First-principles data

W₂NiB₂ in Immm, No. 71 was studied in DFT-r2SCAN, where its formation energy equals -0.46 eV/atom.

LaAu₃Al₂ in P6/mmm, No. 191 was studied in DFT-r2SCAN, where its formation energy equals -0.65 eV/atom.

Within DFT-r2SCAN, NaMg₂Pd₂Pt in P4/mmm, No. 123 is found to have a formation energy of -0.57 eV/atom.

RbGaSbH in P3m1, No. 156 was studied in DFT-HSE06, where its formation energy equals -0.38 eV/atom.